Computed values

Compound; Symmetry; Case; Functional; Result
ZnRu₂W; #225; at a pressure of 2.5 GPa; PET-OMat-S (machine-learned potential); softest optical mode frequency at q = 0 (negative if unstable) 131.8 1/cm
ordered Cd₀.₆Mg₀.₄Te; #119; -; DFT (PBEsol); "softest optical mode frequency at q = 0 (negative if unstable) 27.93 1/cm; average κL at 300 K 3.934 W m-1 K-1; basal-plane (⊥ c) lattice thermal conductivity at T = 300 K 4.353 W m-1 K-1; lattice thermal conductivity (κxx + κyy + κzz)/3 at 300 K with one isotope per element 3.997 W m-1 K-1"
BeNa₄As₂; #166; -; r2SCAN meta-GGA; softest optical mode frequency at q = 0 (negative if unstable) 43.67 1/cm
CuKCs₂F₆; #225; -; DFT (PBEsol); softest optical mode frequency at q = 0 (negative if unstable) 63.61 1/cm